Calculated properties

DD-r2SCAN gives H in an interstitial position next to Ta incorporated on the Hf sublattice in orthorhombic HfO₂ (space group No. 29) (in its lowest form at each charge) (remark: the supercell may bias an open shell's anisotropy; not checked against measurements) a lowest principal elastic dipole moment at charge -1 and EF = Ev (positive sign: defect expands the lattice) of -2.0 eV, a second-largest principal value of the elastic dipole tensor Pij at q = -1 with the Fermi level at the valence band edge (positive sign for expansion) of 0.7 eV and a P1 in the -1 charge state for EF = Ev (elastic dipole principal values ordered P1 ≥ P2 ≥ P3, positive for dilatation of the crystal) of 11.4 eV. r2SCAN on HSE06 geometries predicts that Os incorporated on the Zr sublattice in monoclinic O₂Zr (space group No. 14) (charge +3, spin 1/2, about C1 symmetry, nucleus: Os with 7 O at 1.82 to 2.20 Å, part of the defect and with the most spin) has a local spin population from Voronoi analysis of 0.620 electrons. HSE06 on r2SCAN geometries predicts that an O atom (bonded to 1 In, 2 Ga and 1 Zn; 2.85 Å from the defect) at an O vacancy holding one H (charge -1; as H on metal; the missing O was bonded to 2 In, 1 Ga and 1 Zn; nearest metals In at 1.8 Å, Zn at 1.9 Å, Ga at 2.3 Å, In at 2.6 Å and Zn at 3.0 Å) in a-InGaZnO₄ (remark: such values missed their lab check; a learned potential made the glass; it may ionize in a larger cell; metals trap two of the electrons, and in HSE06 such forms are almost never as stable as charge +1) has a ¹⁷O quadrupolar coupling constant C_Q of -2.90 MHz. B3LYP-D4/C-PCM predicts that the second transition state in the aqueous cleavage of the Si-Si bond of SiH₂(SiH₃)-SiH₃ (a cluster model of silicon) by HF (1 further explicit water, etchant at 1 mol/L, associative path; at this point: Si-Si breaks and H transfer) has a r(Si–Si_leaving) of 2.793 Å and an abs(ν_imag) of 286 cm⁻¹. r2SCAN+rVV10 predicts that the reaction As-As + HCl → As-Cl + H-As of one molecule with one As-As bond in As₂Se₃ (amorphous) (at one 2.5 Å bond picked as typical, with the attacked As bonded to 2 Se and 1 As, and the leaving As to 2 Se and 1 As at angles of 89° and 101° to the bond, before the molecule comes) (remark: a learned potential made the glass) has a net Bader charge of the arsenic atom under attack of 0.32 e and a Bader charge of the leaving arsenic of 0.38 e. rev-vdW-DF2 predicts that the reaction Co(acac)2* → Co(CH3C(O)CHC(CH2)O)(acac)* + H* on Si-terminated CoSi2(111) precovered with 5.4 Cl per nm² (1.49 nm² cell, acac: acetylacetonate) (remark: this method missed its lab check on clean surfaces' barriers) has an energy barrier for the surface reaction from the adsorbed initial state of 0.83 eV and an energy of the activated complex relative to the reactant in the gas phase of -1.66 eV. r2SCAN+rVV10 gives a bilayer of GaSe-type GaInS2 (S-Ga-In-S from the bottom) on SnS2 with its upper layer shifted 5/6 of the cell's long diagonal from AbC CaaC stacking (sites lettered from the bottom, anions in capitals, strained to a common lattice, AbC AbbA is at 1/3) (remark: not checked against measurements) an energy relative to AbC AbbA stacking of 46.29 meV per unit cell, an interlayer distance between facing atomic planes of 3.500 Å and a Δφ (electrostatic potential in vacuum, above minus below) of -412.0 mV. HSE06-D3(BJ) predicts that the band of the antisymmetric Hf-Cl stretch of Cl bonded to Hf (one mode per cell) at the reacting site before the step O-HfCl3* + H2Se → O-HfCl2(SeH)* + HCl (earlier: HfCl4 binds at O-H and loses Cl as HCl) on hydroxylated α-cristobalite SiO₂(101) (single silanols, 4.9 OH/nm²) (1.6 nm² cell) (remark: such values missed their lab check in r2SCAN+rVV10; less sure, as it couples to atoms that were held) has a harmonic frequency of 355 cm⁻¹. G0W0 from r2SCAN + r2SCAN relaxation energies predicts that Pd incorporated on the Ba sublattice in tetragonal perovskite BaO₃Ti (remark: the perfect host is probably unstable at 0 K; less sure for a partly filled d or f shell; a charge may not be stable; the host's gap is unsure; a doubtful quasiparticle; not converged with the cell's size; not checked against measurements) has a double acceptor level (-/2-) above Ev of 3.28 eV. r2SCAN+rVV10 predicts that TaCl5 adsorbed on 4H-SiC(0001), with one H on each top Si atom (coverage 1.02 per nm², intact) has a q_ads (Bader, net) of -0.02 e and a change in vacuum level on adsorption of -0.03 eV. r2SCAN+rVV10//rev-vdW-DF2 predicts that the reaction Ni(iPr-amd)2* → Ni(CH3CH(CH3)NC(CH3)NC(CH3)CH3)(iPr-amd)* + H* on Al/Ni-terminated NiAl(110) precovered with 21.9 Ni per nm² (1.64 nm² cell, iPr-amd: N,N'-diisopropylacetamidinate) (remark: the same calculation in rev-vdW-DF2 missed its lab check on clean surfaces' barriers; may include the slab's own magnetism; the program warned about an electronic state; the clean surface was searched harder than the layer; it binds differently on the clean surface) has a ΔETS relative to the clean surface (gas-phase reference for both) of -2.68 eV. B3LYP-D4/C-PCM predicts that H₃PO₄-assisted hydrolysis of the Si–H bond of the silicon cluster model Si(SiH₃)₂(OH)-H in aqueous solution (3 further explicit waters, etchant at 1 mol/L, associative path) (remark: this method missed its lab check) has a rise in G at 25 °C evaluated between the same two points as the ωB97M-V barrier of 112.7 kJ/mol. HSE06 on r2SCAN geometries predicts that an O atom (bonded to 4 In; 2.87 Å from the defect) at an O vacancy (charge +2; the missing O was bonded to 4 In; nearest metals In at 2.1 Å, In at 2.3 Å, In at 2.6 Å, In at 2.7 Å and In at 3.3 Å) in a-In₂O₃ (remark: such values missed their lab check; a learned potential made the glass) has a ¹⁷O quadrupolar coupling constant C_Q of 2.79 MHz. optB88-vdW//rev-vdW-DF2 gives the surface reaction HN(CH₃)₂* → N(CH₃)₂* + H* over η2-CuAl(001) (Al/Cu termination, b < c < a setting) (remark: not checked against measurements) a ΔE_rxn (species adsorbed separately) of -0.10 eV. rev-vdW-DF2 predicts that bond cleavage in N₂H₄* to yield NH₂NH* and H* on Ir(211) with an acetylacetonate adlayer of 1.6 ligands nm⁻² (1.82 nm² cell, acac: acetylacetonate) (remark: this method missed its lab check on clean surfaces' barriers; the layer rearranges into a higher form than its reference, and a lower one may exist; the layer has a lower arrangement that the search missed; the layer rearranges into a lower form than its reference; the search may have missed a lower arrangement of the layer) has an energy barrier for the surface reaction from the adsorbed initial state of 0.78 eV and an ETS − E(separately adsorbed products) of 1.08 eV. r2SCAN+rVV10 gives the band of the rock of CH3 bonded to N (mixed with the skeletal bend at N bonded to two C and two La; the 4th highest in wavenumber of 4 such; one mode per cell) at the reacting site after the step SiMe3(NMe2) → SiMe3* + NMe2* on bare h-La₂O₃(0001) (1.2 nm² cell) (remark: such values missed their lab check in r2SCAN+rVV10; the product may have lower forms) a harmonic frequency of 502 cm⁻¹ and a harmonic frequency with H replaced by D of 420 cm⁻¹. rev-vdW-DF2 gives the band of the symmetric Ge-H stretch of GeH3 bonded to Si (one mode per cell) at the reacting site after the step Ge2H6(g) → GeH3* + GeH3* (at the two atoms of one dimer (bare Si and bare Sn)) on Si(001)-(2×1) surface terminated with hydrogen except at the reaction site (2.4 nm² cell) (remark: the product may have lower forms) a ⟨d⟩ of the stretching bonds of 1.543 Å. DD-PBE0 on HSE06 geometries gives an Al monovacancy next to Ga incorporated on the Al sublattice in AlN (charge -1, spin 1, about C1 symmetry, nucleus: Al with 4 N at 1.87 to 1.89 Å, 1.87 Å from the atom with the most spin) a ²⁷Al quadrupolar coupling constant of 3.09 MHz and a local spin population from Voronoi analysis of 0.001 electrons. PBEsol predicts that cubic Al₃Sc (space group No. 221) (L12 structure, under a constant hydrostatic pressure of 8 GPa, in shear on (111) along [11-2], other stresses relaxed, stress and strain counted from the hydrostatic state) (remark: not checked against measurements) has a theoretical strength in shear τth (first local maximum of the Cauchy stress) of 8.48 GPa and an engineering shear strain γ at the ideal shear strength of 17.5 %. rev-vdW-DF2 gives the band of the Al-O stretch of OH bonded to two Al (mixed with the rock of CH3 bonded to Si; antisymmetric Si-C stretch of CH3 bonded to Si; one mode per cell) at the reacting site before the step O-SiMe3* + ZnEt2 → O-ZnEt* + SiMe3Et (earlier: SiMe3(NMe2) binds at O-H and loses NMe2 as HNMe2) on (0001)-oriented α-Al₂O₃ with a hydroxylated surface (15.3 bridging OH sites/nm²) (1.4 nm² cell) (remark: not checked against measurements) an IR intensity per cell with the field normal to the surface of 18 km/mol. HSE06 predicts that S incorporated on the N sublattice next to Fe incorporated on the Ga sublattice in GaN (charge 0, spin 2, about Cs symmetry, nucleus: Ga with 4 N at 1.91 to 1.97 Å, 3.15 Å from the atom with the most spin, mean of 2 alike) has a ⁶⁹Ga quadrupole coupling constant of -10.2 MHz, a quadrupolar asymmetry parameter ηQ of 0.84, a local spin population from Voronoi analysis of 0.008 electrons, a site-projected net spin of s character (PAW sphere) of 0.003 electrons, a p-projected spin magnetization within the atom's PAW sphere of 0.004 electrons and an integrated d spin density inside the atomic PAW sphere of 0.003 electrons. binary-encounter-Bethe (BEB) theory on G0W0 levels//ωB97X-D3(BJ) gives gaseous ZnH(vinyl) (name: hydrido(vinyl)zinc) (remark: not checked against measurements) an electron-impact total ionization cross section (TICS) at 100 eV of 8.51 Å², an electron-impact total ionization cross section (TICS) at 200 eV of 7.13 Å², an electron-impact total ionization cross section (TICS) at 500 eV of 4.55 Å² and an electron-impact total ionization cross section (TICS) at 1000 eV of 2.90 Å². r2SCAN-D4//ωB97X-D3(BJ) gives the gas-phase ligand metathesis of bis(cyclopentadienyl)dihydridomolybdenum with TiCl₄ giving chlorobis(cyclopentadienyl)hydridomolybdenum and TiHCl₃ (remark: not checked against measurements) a molar reaction enthalpy ΔrH at T = 298 K of 123.5 kJ/mol. r2SCAN predicts that Ni incorporated on the B sublattice in cubic AsB (space group No. 216) (in its lowest form at each charge) (remark: one charge would lose its carrier to a band; not checked against measurements) has a double acceptor level (-/2-) above Ev of 1.38 eV, a pressure coefficient of the energy separation from the VBM up to the (-1/-2) level of -3 meV/GPa and a shift per unit pressure of the (-1/-2) trap depth measured from the conduction band edge, EC − ET of -4 meV/GPa.